compound  space group  case  method  remark  result  measured
Cs3Rb2Br2I3  I4/mmm  +1.6% uniaxial strain along [001]  DFT-PBE  -  average volume per atom 50.9 Å³/atom  -
hexagonal AlB5N6  P-6m2, no. 187  at p = 0.5 GPa  DFT (LDA)  -  average volume per atom 9.4 Å³/atom  -
SnGeSe4  -  sheet, biaxially strained in plane by -2.4%  DFT-PBEsol  doubtful: the gap is so narrow that the bands may be crossed or inverted  theoretical bandgap 0.08 eV  -
rhombohedral GeSiO3  R-3, no. 148  -  rev-vdW-DF2  -  average volume per atom 12.4 Å³/atom  -
trigonal Cd2HgZn3Te6  P3m1, no. 156  ordered, space group P3m1, 30% unlike pairs  Stillinger-Weber (force field)  -  configurational energy relative to the ordered P3m1 structure containing 20% unlike pairs 0.002 meV per atom  -
cubic titanium orthosilicate (TiSiO4)  F-43m, no. 216  -  DFT-r2SCAN  -  theoretical minimum direct energy gap 4.785 eV  -
cubic Co2AlGa  Fm-3m, no. 225  -  DFT-PBEsol  -  DOS within ~0.2 eV of EF 0.585 states/eV per atom; mean magnitude of the group velocity on the Fermi surface 2.780 10⁵ m/s; Hill shear modulus 96.77 GPa; Hill Young's modulus EH 249.8 GPa; elastic stiffness coefficient c11 272.0 GPa; elastic stiffness coefficient c12 162.0 GPa  -
tetragonal K3NbO8  I-42m, no. 121  -  DFT-PBE  doubtful  direction-averaged hole mass mh (harmonic mean) 4.176 m_e  -
orthorhombic IrCu3Al8  C222, no. 21  -  DFT-r2SCAN  -  distance from Ir to its farthest first-shell neighbor 2.568 Å  -
trigonal TaV2C2Si  P3m1, no. 156  -  PET-OMat-S (machine-learned potential)  -  E_form -0.55 eV/atom  -
orthorhombic Co2PtNi  Cmmm, no. 65  -  r2SCAN+rVV10  -  DOS within ~0.2 eV of EF 0.750 states/eV per atom; mean magnitude of the group velocity on the Fermi surface 4.091 10⁵ m/s; spin polarisation near the Fermi level -61.78 %; max. atomic spin moment ms 2.004 Bohr magnetons  -
rock-salt ErSb  Fm-3m  -  DFT-PBE  -  cell length a 6.244 Å; ρ 7.884 g/cm^3; mean nearest-neighbour distance 3.122 Å  a = 6.106 Å (NaCl type)
tetragonal PbCd2F6  I4/mmm, no. 139  +3% biaxial (001) strain at constant perpendicular cell length  HSE06@PBE  -  theoretical bandgap 3.89 eV  -
monoclinic Mg2SSe  Cm, no. 8  -  DFT-PBEsol  -  E_form -1.31 eV/atom  -
orthorhombic In3Al2As5  Imm2, no. 44  -  DFT-PBEsol  -  E_form -0.29 eV/atom  -
trigonal InGa5P6  P3m1, no. 156  -  DFT-r2SCAN  -  theoretical minimum direct energy gap 1.271 eV  -